## aqueous [CrF2(H2O)4]⁺, octahedral, quartet
ωB97M-V/SMD//B3LYP-D4 with no outer waters results
Wiberg bond order from Cr to F: 0.49
Wiberg bond order from Cr to water: 0.32

## gaseous WI6, name: tungsten hexaiodide
binary-encounter-Bethe (BEB) theory on Hartree-Fock orbitals with an ωB97M-V threshold results
remark: not checked against measurements; Hartree-Fock's electronic state may differ from DFT's
total electron-impact ionization cross section at 70 eV: 35.1 Å²
total electron-impact ionization cross section at 100 eV: 32.0 Å²
total electron-impact ionization cross section at 200 eV: 23.3 Å²
total electron-impact ionization cross section at 500 eV: 12.8 Å²
total electron-impact ionization cross section at 1000 eV: 7.53 Å²

## CH4 adsorbed on bare RuAl(110), coverage 1.00 per nm², intact
vdW-DF2 results
remark: the same calculation in r2SCAN+rVV10 missed its lab check
adsorption energy (negative if bound): -0.15 eV

## dehydrated a-SiO2 (1.4 free OH nm⁻², strained and exposed Si), reaction Si3H8 → SiH(SiH3)2* + H* (opening one of the surface's Si-O bonds), lateral cell area: 1.45 nm²
HSE06-D3(BJ)//r2SCAN+rVV10 results
remark: r2SCAN+rVV10 missed its lab check on barriers; one patch of a glass that a learned potential made; the slab has a lower form
activation barrier (from the adsorbed state): 0.50 eV
transition-state energy (relative to the separated reactants): -0.25 eV

## gas-phase dissociation HfEt(NMe2)2 → Hf(NMe2)2 + C2H5
r2SCAN-D4//ωB97X-D3(BJ) results
remark: not checked against measurements
bond dissociation energy at 0 K: 2.91 eV

## COS on p(2×2)-O/Ir(111), 0.25 ML O in fcc hollows, molecularly adsorbed at 0.98 per nm²
vdW-DF2 results
remark: not checked against measurements; at best metastable, as a reacted form is lower in r2SCAN+rVV10
adsorption energy (negative if bound): -0.34 eV

## cyclo[CH2CH2CH2CH2CH]* to cyclo[CH2CH2CH2CHCH]* + H* over Si-terminated C54-TiSi2(111)
r2SCAN+rVV10//rev-vdW-DF2 results
remark: the same calculation in rev-vdW-DF2 missed its lab check
activation barrier from the adsorbed reactant: 1.35 eV

## reaction CCHCHCHO* + O* → CCHCHCO* + OH* on the W(110) surface
harmonic transition-state theory on rev-vdW-DF2 results
remark: this method missed its lab check on barriers
log10 of the forward rate constant in s⁻¹ (200 °C, per site at unit coverages): -2.6
log10 of the forward rate constant in s⁻¹ (300 °C, per site at unit coverages): 0.1
log10 of the forward rate constant in s⁻¹ (400 °C, per site at unit coverages): 2.1
log10 of the backward rate constant in s⁻¹ (300 °C, per site at unit coverages): 5.5

## 2H-WSe2 in P63/mmc, Mo on W's site next to a vacancy of Se, 2H polytype, at the measured lattice, charge 0, atom: W with 5 Se at 2.49 to 2.53 Å and 1 Mo at 3.09 Å, 2.5 Å from the defect
PBEsol ΔSCF on r2SCAN geometries results
remark: such values missed their lab check, which had only other elements
core-level W 4f binding-energy shift (relative to the perfect crystal): -0.02 eV

## F⁻ attack on a Si(OH)F2-OSiH3 cluster representing SiO2 with Si–O bond rupture in aqueous medium, with 2 extra explicit water molecules and 1 M etchant, via an associative route
LC-ωPBE-D3(BJ)/SMD//B3LYP-D4 results
remark: this method missed its lab check
Gibbs energy of the reactant complex relative to the separated reactants (25 °C): -5.5 kJ/mol
Gibbs energy of the first transition state relative to the separated reactants (Si-F forms, 25 °C): 9.2 kJ/mol
Gibbs energy of the first intermediate relative to the separated reactants (adduct, 25 °C): -22.1 kJ/mol
Gibbs energy of the second intermediate relative to the separated reactants (adduct, 25 °C): 11.1 kJ/mol
Gibbs energy of the third transition state relative to the separated reactants (Si-O breaks and 2 H transfers, 25 °C): 47.8 kJ/mol
Gibbs energy of the product complex relative to the separated reactants (25 °C): -19.0 kJ/mol

## clean Si0.5Ge0.5(001)-2×1, reaction SiH2Cl2(g) → SiHCl2* + H* (dissociative adsorption) at the two atoms of one dimer (bare Si and bare Si), 2.46 nm² cell
r2SCAN+rVV10 results
remark: one random arrangement of the alloy
zero-point correction to the activation barrier (from the adsorbed state): -0.02 eV
zero-point correction to the transition-state energy (relative to the separated reactants): -0.01 eV
zero-point correction to the adsorption energy before reaction: 0.01 eV
zero-point correction to the reaction energy (from the separated reactants to the product): 0.02 eV

## tetragonal (P42/nmc) Hf0.5Zr0.5O2 doped with 12.5 at.% Ce (cation basis), film constrained in plane to the (111) net of the polar phase, biaxially strained by 0%, own lowest-energy orientation, alloy modeled by one Hf14Zr14Ce4O64 SQS
r2SCAN+rVV10 results
remark: the tetragonal cell is distorted, and is tetragonal only on average
volume per cation site: 34.27 Å³
mean in-plane stress (positive if tensile): -0.3 GPa

## gas-phase dissociation FeCpMe(CO)⁻ → FeCp(CO) + CH3⁻
ωB97M-V//ωB97X-D3(BJ) results
remark: not checked against measurements
dissociation energy at 0 K: 2.78 eV

## molybdenum in Im-3m, He bound to a monovacancy, exposed to He at a partial pressure of 1 bar, vacancy population equilibrated, in the absence of compound formation
r2SCAN results
remark: not checked against measurements
log10 of the solubility in He atoms per host atom (100 °C): -71.2
log10 of the solubility in He atoms per host atom (400 °C): -42.2
log10 of the solubility in He atoms per host atom (800 °C): -28.6

## clean Ge(100)-p(2×2) surface with asymmetric dimers, surface Ge atom (bonded to 3 Ge, and to I of the adsorbate; 0.5 Å below the adsorbate-free surface's top heavy atom; one of 2 alike) beside reacted SiH2I2 (split into H2ISi (on Ge) and I (on Ge)), surface concentration Γ = 0.78 nm⁻²
r2SCAN ΔSCF on r2SCAN+rVV10 geometries results
remark: its lab check passed, but had no case like this; a 3p hole stands in for the 3d one; other products may be lower
core-level Ge 3d5/2 binding energy (from the vacuum level of the adsorbate-free surface, calibrated to one measured line): 34.18 eV
core-level Ge 3d5/2 binding-energy shift (relative to the substrate's own line): 0.38 eV
initial-state part of the Ge 3d5/2 shift (relative to the substrate's own line): 0.26 eV
final-state (screening) part of the Ge 3d5/2 shift (relative to the substrate's own line): 0.12 eV

## (101) head-to-tail 90° domain wall in ferroelectric orthorhombic Hf0.5Zr0.5O2 (Pca21), a twin that exchanges a and c, by the operation (c,-b,a), cations ordered in planes that alternate along b
r2SCAN+rVV10 results
remark: not checked against measurements
theoretical band gap (of a single domain, on the supercell's k-mesh): 4.56 eV
theoretical band gap (with the walls, on the supercell's k-mesh): 4.12 eV
valence band edge relative to a single domain's: 0.31 eV
conduction band edge relative to a single domain's: -0.13 eV
size of the potential step across the wall: 0.13 eV

## pristine monoclinic HfO2(-111), ligand transfer O* + MoF6 → O-MoF5* + F*, which hands F to a top Hf atom (originally bonded to 6 O), lateral cell area of 1.31 nm²
ωB97M-V//r2SCAN+rVV10 results
remark: not checked against measurements; a higher saddle may lie on the way
activation barrier (from the adsorbed state): 0.17 eV
transition-state energy (relative to the separated reactants): -2.72 eV
reverse barrier: 0.40 eV

## reaction Mo(N(CH3)2)4(NH2)* → Mo(N(CH3)2)4(NH)* + H* on Mo/N-terminated β-Mo2N(001)
harmonic transition-state theory on rev-vdW-DF2 results
remark: this method missed its lab check on barriers
log10 of the forward rate constant in s⁻¹ (200 °C): 2.7
log10 of the forward rate constant in s⁻¹ (300 °C): 4.5
log10 of the forward rate constant in s⁻¹ (400 °C): 5.8
log10 of the backward rate constant in s⁻¹ (300 °C, per site at unit coverages): -1.4

## gas-phase reaction RhCp(CO)(PF3) → RhCp(CO) + PF3
a collision-limit estimate on ωB97M(2)//PBE0-D3(BJ) results
remark: not checked against measurements; a ground state's spin is unsure
log10 of an upper bound on the high-pressure rate constant in s⁻¹ (200 °C): -8.1
log10 of an upper bound on the high-pressure rate constant in s⁻¹ (300 °C): -3.4
log10 of an upper bound on the high-pressure rate constant in s⁻¹ (400 °C): 0.0

## bare Cu(111), reaction [C2F3O2]* + HfCp(NMe2)3 → NMe2* + [C2F3O2]Hf(C5H5)(NMe2)2* (HfCp(NMe2)3 = (cyclopentadienyl)tris(dimethylamido)hafnium) at a full inhibitor layer of CF3COOH (bound by CF3COOH → C2O2F3* + ½ H2; 6.1 per nm²), 1.48 nm² cell, gas at 10 Pa
transition-state theory on r2SCAN+rVV10 results
remark: not checked against measurements; a surface atom is drawn up, over an unknown barrier; an unconfirmed saddle; its electronic state is in doubt; the adsorbed precursor is ionized, so this holds only at about one per cell; with estimated vibrations
Arrhenius activation energy of the reaction from the adsorbed state (250 °C): 2.40 eV
log10 of the prefactor of the reaction from the adsorbed state in s⁻¹ (250 °C): 12.7
log10 of the rate constant of the reaction from the adsorbed state in s⁻¹ (250 °C): -10.4
log10 of the forward rate per site in s⁻¹, ignoring the reverse reaction (250 °C): -16.5

## BPSG dielectric containing three boron and two phosphorus atoms per 14 silicon atoms (represented by Si28B6P4O75), one H2 molecule, lowest-energy solute site in one amorphous cell, centred 2.75 Å from the nearest atom of the solute-free host, minimum solute–host separation r(H–O) = 2.51 Å
rev-vdW-DF2 on r2SCAN+rVV10 geometries results
remark: not checked against measurements; the glass is a bond-switching model
solution energy (from the free gas, negative if bound): -0.14 eV

## reaction RhF2(OH)(g) + e⁻ → RhF(OH)⁺(g) + F(g) + 2e⁻
ωB97M-V//ωB97X-D3(BJ) results
remark: not checked against measurements
thermochemical threshold energy at 0 K: 12.75 eV

## amorphous In-Ga-Zn oxide (In:Ga:Zn = 3:1:2), Zn atom (bonded to 4 O at 1.92 to 2.09 Å), defect-free, quenched sample 5
r2SCAN results
remark: such values missed their lab check; a learned potential made the glass
quadrupole coupling C_Q of ⁶⁷Zn: -22.1 MHz
field-gradient asymmetry η: 0.34

## gas-phase ion-pair formation e⁻ + c-C5F10 → C5F9⁺ (SMILES F[C]1C(F)(F)C(F)(F)C(F)(F)C1(F)F) + F⁻ + e⁻, parent molecule: decafluorocyclopentane
B2GP-PLYP-D3(BJ)//ωB97X-D3(BJ) results
remark: not checked against measurements
thermochemical threshold energy at 0 K: 11.45 eV